First-principles data

According to DLPNO-CCSD(T)/CBS//B3LYP-D4 plus ωB97M-V/SMD solvation, the reaction of water with Si(SiH3)3-Cl (a cluster model for silicon previously etched with a halogen) that breaks the Si-Cl bond in aqueous solution (associative pathway in pure water, 2 extra explicit H2O) (remark: this method missed its lab check; the change with temperature is unreliable) has a log10 of the Eyring rate constant per bond (s⁻¹) in pure water at 80 °C of 4.3 and a log10 of the Eyring rate constant per bond (s⁻¹) in pure water at 160 °C of 4.2. According to PBE0-D3(BJ)/SMD//B3LYP-D4, the aqueous cleavage of the Ge-O bond of Ge(OH)3-OSiH3 (a cluster model of SiGe's oxide) by HF (1 further explicit water, etchant at 1 mol/L, associative path) (remark: this method missed its lab check; the change with temperature is unreliable) has a lg(k/s⁻¹) per bond from Eyring theory at 80 °C and c(etchant) = 1 mol/L of 4.3. At the ωB97M-V/SMD//B3LYP-D4 level, the aqueous cleavage of the Si-N bond of Si(NH2)3-N(SiH3)2 (a cluster model of silicon nitride) by HF2⁻ with NH4⁺ (3 further explicit waters, etchant at 1 mol/L, its parts already together, associative path) (remark: this method missed its lab check; probably overstates the barrier, as another protonated group would leave first; a lower path may exist; ωB97M-V's Si-N barriers are far below those from measured etch rates) shows a log10 of the per-bond transition state theory rate in s⁻¹ at 25 °C with 1 M preformed etchant complex of -4.9. At the ωB97M-V/SMD//B3LYP-D4 level, the aqueous cleavage of the Si-O bond of Si(OH)3-OSiH3 (a cluster model of SiO2) by water (helped by H3PO4) (3 further explicit waters, etchant at 1 mol/L, associative path) (remark: this method missed its lab check) shows a lg(k/s⁻¹) per bond from Eyring theory at 25 °C and c(etchant) = 1 mol/L of -1.7 and a common logarithm of the per-bond second-order rate constant k2 in L mol⁻¹ s⁻¹ (Eyring theory, 25 °C, infinite dilution) of -1.7. According to DLPNO-CCSD(T)/CBS//B3LYP-D4 plus ωB97M-V/SMD solvation, the aqueous cleavage of the Si-Si bond of SiF3-SiH2OH (a cluster model of silicon) by OH⁻ (3 further explicit waters, etchant at 1 mol/L, associative path) (remark: this method missed its lab check; the change with temperature is unreliable) has a lg(k/s⁻¹) per bond from Eyring theory at 80 °C and c(etchant) = 1 mol/L of -3.5. According to LC-ωPBE-D3(BJ)/SMD//B3LYP-D4, Si-O bond breaking by H2O, with assistance from H3PO4, in the water-solvated SiH2(GeH3)-OH cluster model of SiGe (plus 3 explicit H2O, etchant conc. 1 M, proceeding associatively) (remark: this method missed its lab check; the change with temperature is unreliable) has a lg(k/s⁻¹) per bond from Eyring theory at 80 °C and c(etchant) = 1 mol/L of 3.1 and a lg(k/s⁻¹) per bond from Eyring theory at 160 °C and c(etchant) = 1 mol/L of 3.2. At the ωB97M-V/C-PCM//B3LYP-D4 level, SiF3-CH2SiH3 Si-C bond oxidation by aqueous H2O2, cluster model of SiC or SiCO (extra explicit H2O: 3, etchant: 1 mol/L, reaction type: multistep oxidation) (remark: this method missed its lab check; the change with temperature is unreliable; probably too high, as this functional overestimates saddles with a long O-O bond) shows a lg(k/s⁻¹) per bond from Eyring theory at 80 °C and c(etchant) = 1 mol/L of -9.1. At the r²SCAN-D4/SMD//B3LYP-D4 level, the cleavage of the In–N bond by H3PO4 in water for the InCl2(H2O)-NHIn(OH)2(H2O) cluster model of InN (with 3 extra explicit water molecules and 1 M etchant, route where the new group first attaches to the metal) (remark: this method missed its lab check; the change with temperature is unreliable; the metal has fewer neighbors than in many solids, so may react far more easily than its film; the metal may hold too few waters; ωB97M-V's barriers on metals are below measured ones; forms with a further bridge, which can be much lower, were left out) shows a lg(k/s⁻¹) per bond from Eyring theory at 80 °C and c(etchant) = 1 mol/L of 2.7 and a lg(k/s⁻¹) per bond from Eyring theory at 160 °C and c(etchant) = 1 mol/L of 4.6. At the LC-ωPBE-D3(BJ)/SMD//B3LYP-D4 level, the aqueous cleavage of the Si-N bond of SiF3-N(SiH3)2 (a cluster model of silicon nitride) by OH⁻ (no further explicit waters, etchant at 1 mol/L, associative path) (remark: this method missed its lab check; the change with temperature is unreliable; with so few waters the barrier may be far off; ωB97M-V's Si-N barriers are far below those from measured etch rates) shows a lg(k/s⁻¹) per bond from Eyring theory at 80 °C and c(etchant) = 1 mol/L of -2.9. According to ωB97M-V/C-PCM//B3LYP-D4, aqueous-phase scission of the silicon–germanium bond in Si(OH)F2-GeH3 (a molecular model for SiGe) by the F⁻ ion (plus 3 explicit H2O, etchant conc. 1 M, proceeding associatively) (remark: this method missed its lab check; the change with temperature is unreliable; ωB97M-V's barriers for Ge and SiGe are far above those from measured etch rates) has a lg(k/s⁻¹) per bond from Eyring theory at 80 °C and c(etchant) = 1 mol/L of 6.1. At the LC-ωPBE-D3(BJ)/SMD//B3LYP-D4 level, H2O2-mediated Ga-N cleavage of cluster Ga(OH)F(H2O)-NHGa(OH)2(H2O) (modelling GaN) in aqueous solution, O-O bond kept (with 3 extra explicit water molecules and 1 M etchant, route where the new group first attaches to the metal) (remark: this method missed its lab check; the change with temperature is unreliable; the metal has fewer neighbors than in many solids, so may react far more easily than its film; the metal may hold too few waters; ωB97M-V's barriers on metals are below measured ones; forms with a further bridge, which can be much lower, were left out) shows a lg(k/s⁻¹) per bond from Eyring theory at 80 °C and c(etchant) = 1 mol/L of -0.4. At the PBE0-D3(BJ)/SMD//B3LYP-D4 level, the aqueous cleavage of the Al-N bond of Al(OH)2(H2O)-NHAl(OH)2(H2O) (a cluster model of AlN) by H2O2 (keeping its O-O bond) (3 further explicit waters, etchant at 1 mol/L, a path on which the metal first binds the new group) (remark: this method missed its lab check; the metal has fewer neighbors than in many solids, so may react far more easily than its film; the metal may hold too few waters; ωB97M-V's barriers on metals are below measured ones; forms with a further bridge, which can be much lower, were left out) shows a lg(k/s⁻¹) per bond from Eyring theory at 25 °C and c(etchant) = 1 mol/L of 1.0. At the PBE0-D3(BJ)/SMD//B3LYP-D4 level, the oxidation of the Ge-Ge bond in the SiGe cluster model GeH(GeH3)(SiH3)-GeH3 by aqueous H2O2 (oxidation by a one-step mechanism, 1 mol dm⁻³ etchant, 3 explicit water molecules added) (remark: this method missed its lab check; another saddle is lower in this method; ωB97M-V's barriers for Ge and SiGe are far above those from measured etch rates) shows a lg(k/s⁻¹) per bond from Eyring theory at 25 °C and c(etchant) = 1 mol/L of -16.1. According to r²SCAN-D4/SMD//B3LYP-D4, the cleavage of the Sc–O bond by HF in water for the ScCl2(H2O)-OSc(OH)2(H2O) cluster model of Sc2O3 (with 3 extra explicit water molecules and 1 M etchant, route where the new group first attaches to the metal) (remark: this method missed its lab check; the change with temperature is unreliable; the metal has fewer neighbors than in many solids, so may react far more easily than its film; the metal may hold too few waters; ωB97M-V's barriers on metals are below measured ones; forms with a further bridge, which can be much lower, were left out) has a lg(k/s⁻¹) per bond from Eyring theory at 80 °C and c(etchant) = 1 mol/L of 5.6. At the LC-ωPBE-D3(BJ)/SMD//B3LYP-D4 level, the aqueous Al(NH2)2(NH3)-NHAl(NH2)2(NH3) + HF2⁻ reaction (Al–N cleavage, AlN cluster model) (with 3 extra explicit water molecules and 1 M etchant, route where the new group first attaches to the metal) (remark: this method missed its lab check; the change with temperature is unreliable; the metal has fewer neighbors than in many solids, so may react far more easily than its film; the metal may hold too few waters; ωB97M-V's barriers on metals are below measured ones; forms with a further bridge, which can be much lower, were left out) shows a lg(k/s⁻¹) per bond from Eyring theory at 80 °C and c(etchant) = 1 mol/L of 5.7. At the r²SCAN-D4/SMD//B3LYP-D4 level, aqueous-phase Ge–O bond cleavage by H2O in the Ge(OH)3-OSiH3 model cluster for the oxide of SiGe (associative pathway in pure water, 6 extra explicit H2O) (remark: this method missed its lab check; the change with temperature is unreliable) shows a log10 of the Eyring rate constant per bond (s⁻¹) in pure water at 80 °C of 6.1 and a log10 of the Eyring rate constant per bond (s⁻¹) in pure water at 160 °C of 5.4. According to PBE0-D3(BJ)/SMD//B3LYP-D4, the Sn(OH)3-NHSn(OH)3 + H2O reaction (aq, Sn–N cleavage, cluster model of oxidized Sn nitride surface) (hydrolyzed in pure water, 3 more waters included explicitly) (remark: this method missed its lab check; the change with temperature is unreliable; the metal has fewer neighbors than in many solids, so may react far more easily than its film; the metal may hold too few waters; ωB97M-V's barriers on metals are below measured ones; forms with a further bridge, which can be much lower, were left out) has a log10 of the Eyring rate constant per bond (s⁻¹) in pure water at 80 °C of 3.5 and a log10 of the Eyring rate constant per bond (s⁻¹) in pure water at 160 °C of 5.0. According to ωB97M-V/C-PCM//B3LYP-D4, the aqueous cleavage of the Zr-O bond of Zr(OH)3-OZr(OH)3 (a cluster model of ZrO2) by HF2⁻ (4 further explicit waters, etchant at 1 mol/L, a path on which the metal first binds the new group) (remark: this method missed its lab check; the change with temperature is unreliable; the metal has fewer neighbors than in many solids, so may react far more easily than its film; the metal may hold too few waters; ωB97M-V's barriers on metals are below measured ones; forms with a further bridge, which can be much lower, were left out) has a lg(k/s⁻¹) per bond from Eyring theory at 80 °C and c(etchant) = 1 mol/L of 6.0. At the PBE0-D3(BJ)/SMD//B3LYP-D4 level, Si–H bond breaking in the silicon cluster model Si(SiH3)2F–H by the OH⁻ anion and N(CH3)4⁺ cation in aqueous solution (with 3 extra water molecules treated explicitly, 1 mol L⁻¹ preassembled etchant, via an associative pathway) (remark: this method missed its lab check; the change with temperature is unreliable) shows a log10 of the per-bond transition state theory rate in s⁻¹ at 80 °C with 1 M preformed etchant complex of 7.3. According to LC-ωPBE-D3(BJ)/SMD//B3LYP-D4, the aqueous oxidation of the Si-Si bond of Si(OH)3-Si(SiH3)2GeH3 (a cluster model of SiGe) by H2O2 (3 further explicit waters, etchant at 1 mol/L, multistep oxidation) (remark: this method missed its lab check; the change with temperature is unreliable) has a lg(k/s⁻¹) per bond from Eyring theory at 80 °C and c(etchant) = 1 mol/L of -7.9. According to LC-ωPBE-D3(BJ)/SMD//B3LYP-D4, the aqueous cleavage of the Al-N bond of AlCl2(H2O)-NHAl(OH)2(H2O) (a cluster model of AlN) by HF (3 further explicit waters, etchant at 1 mol/L, a path on which the metal first binds the new group) (remark: this method missed its lab check; the change with temperature is unreliable; the metal has fewer neighbors than in many solids, so may react far more easily than its film; the metal may hold too few waters; ωB97M-V's barriers on metals are below measured ones; forms with a further bridge, which can be much lower, were left out) has a lg(k/s⁻¹) per bond from Eyring theory at 80 °C and c(etchant) = 1 mol/L of 3.4. According to ωB97M-V/C-PCM//B3LYP-D4, the aqueous Ga(OH)2(H2O)-NHGa(OH)2(H2O) + HF2⁻ reaction (Ga–N cleavage, GaN cluster model) (with 3 extra explicit water molecules and 1 M etchant, route where the new group first attaches to the metal) (remark: this method missed its lab check; the change with temperature is unreliable; the metal has fewer neighbors than in many solids, so may react far more easily than its film; the metal may hold too few waters; ωB97M-V's barriers on metals are below measured ones; forms with a further bridge, which can be much lower, were left out) has a lg(k/s⁻¹) per bond from Eyring theory at 80 °C and c(etchant) = 1 mol/L of 5.8. At the LC-ωPBE-D3(BJ)/SMD//B3LYP-D4 level, the aqueous oxidation of the Ge-Ge bond of GeH3-GeH3 (a cluster model of germanium) by peracetic acid (oxidation by a one-step mechanism, 1 mol dm⁻³ etchant, 3 explicit water molecules added) (remark: this method missed its lab check; the change with temperature is unreliable; B3LYP-D4 and ωB97M-V disagree, so the saddle may be misplaced; ωB97M-V's barriers for Ge and SiGe are far above those from measured etch rates) shows a lg(k/s⁻¹) per bond from Eyring theory at 80 °C and c(etchant) = 1 mol/L of -15.0. According to DLPNO-CCSD(T)/CBS//B3LYP-D4 plus ωB97M-V/SMD solvation, the aqueous cleavage of the Al-N bond of Al(OH)2(H2O)-NHAl(OH)2(H2O) (a cluster model of AlN) by HF2⁻ (3 further explicit waters, etchant at 1 mol/L, a path on which the metal first binds the new group) (remark: this method missed its lab check; the change with temperature is unreliable; the metal has fewer neighbors than in many solids, so may react far more easily than its film; the metal may hold too few waters; ωB97M-V's barriers on metals are below measured ones; forms with a further bridge, which can be much lower, were left out) has a lg(k/s⁻¹) per bond from Eyring theory at 80 °C and c(etchant) = 1 mol/L of 6.9.